Simulation summary

crystal	symmetry	system	method	remark	result
SnGe$_{2}$Si$_{2}$	#44	[100] axis strained by +4.5%, remaining dimensions unchanged	r2SCAN meta-GGA	-	mean nearest-neighbor separation 2.496 Å; smallest first-neighbour distance of silicon 2.422 Å; longest Si–neighbour distance in the first coordination sphere 2.616 Å
Sn$_{7}$S$_{2}$Se$_{2}$Te$_{3}$	#12	fixed Pb$_{7}$S$_{2}$Se$_{2}$Te$_{3}$ cell	r2SCAN meta-GGA	-	mean nearest-neighbor separation 2.975 Å; average Sn-site bond length (6 nearest neighbors) 3.145 Å
Sr$_{2}$Si$_{3}$ (strontium silicide)	#63	+2.4% equibiaxial strain in (001), other strain components zero	r2SCAN meta-GGA	-	mean nearest-neighbor separation 2.780 Å; smallest first-neighbour distance of silicon 2.373 Å; longest Si–neighbour distance in the first coordination sphere 2.445 Å
CdCr$_{2}$VO$_{6}$ (cadmium chromium vanadium oxide)	#146	under uniaxial strain of +3% in the [11$\bar{2}$0] direction	r2SCAN meta-GGA	doubtful: the cells may differ in a second way, such as a distortion that only some of them made, so their differences needn't come from the stated change	mean nearest-neighbor separation 1.954 Å; smallest first-neighbour distance of oxygen 1.829 Å
Zr4HfSiN2	P-6m2	on the lattice of Ti4HfSiN2	r2SCAN meta-GGA	-	mean nearest-neighbor separation 2.315 Å; average Zr-site bond length (3 nearest neighbors) 2.164 Å
MgCo$_{2}$BiO$_{6}$ (magnesium cobalt bismuth oxide)	#146	-3% equibiaxial strain in (0001), other strain components zero	r2SCAN meta-GGA	-	mean nearest-neighbor separation 1.906 Å; smallest first-neighbour distance of magnesium 2.020 Å; longest Mg–neighbour distance in the first coordination sphere 2.095 Å
MgPd4O8	R-3m	+2.4% shear strain between [11-20] and [1-100]	r2SCAN meta-GGA	-	mean nearest-neighbor separation 1.995 Å; smallest first-neighbour distance of magnesium 1.922 Å; longest Mg–neighbour distance in the first coordination sphere 2.258 Å
hexagonal WO3	P6/mmm	+2% biaxial strain in the (11-20) plane, other dimensions held	HSE06 hybrid DFT	-	mean nearest-neighbor separation 1.915 Å; smallest first-neighbour distance of tungsten 1.897 Å; longest W–neighbour distance in the first coordination sphere 1.933 Å